Crystal  Space group  Case  Theory  Hole effective mass (harmonic mean over directions) [m0]
SnPbSeTe  Pmn21  at 6 GPa  TASK  0.217
ordered LiTa₀.₅Nb₀.₅O₃  #146  at 4 GPa  revPBE  2.042